Calculated properties

Calculations on the aqueous cleavage of the Si-H bond of Si(SiH3)3-H (a cluster model of silicon) by HF2⁻ (3 further explicit waters, etchant at 1 mol/L, associative path) with DLPNO-CCSD(T)/CBS//B3LYP-D4 plus ωB97M-V/SMD solvation (remark: this method missed its lab check) yield a maximum Gibbs energy rise from the reactants or any minimum to a later transition state at 25 °C of 95.5 kJ/mol and a log10 of the pseudo-first-order Eyring rate constant per bond in s⁻¹ at 25 °C and 1 mol/L etchant of -3.9.
With r2SCAN meta-GGA, we obtain for a Zn atom (bonded to 3 O and 1 H; to 4 O without the defect; 1.82 Å from the defect) at an O vacancy holding one H (charge -1; as H on metal; the missing O was bonded to 1 In, 1 Ga and 2 Zn; nearest metals Zn at 2.0 Å, Ga at 2.0 Å, In at 2.1 Å, Zn at 2.3 Å and Zn at 3.4 Å) in amorphous multicomponent oxide with In, Ga and Zn cations in a mole ratio of 1:1:2 (remark: not checked against measurements; a learned potential made the glass; it may ionize in a larger cell; metals trap two of the electrons, and in HSE06 such forms are almost never as stable as charge +1; without the cell's charged background, about 0.2 eV higher per unit of positive charge; with the core hole its sign may differ) an initial-state contribution to the Zn 1s binding energy shift from the average over Zn atoms in the defect-free film of 0.51 eV and an initial-state Zn 1s core-level shift (CLS) from the same atom's binding energy in the pristine structure of 0.52 eV.